We ran r2SCAN+rVV10, from the Fermi surface on LuHf2Ru3Si3 [Ama2] and found that its mean plasma frequency is 3.49 eV.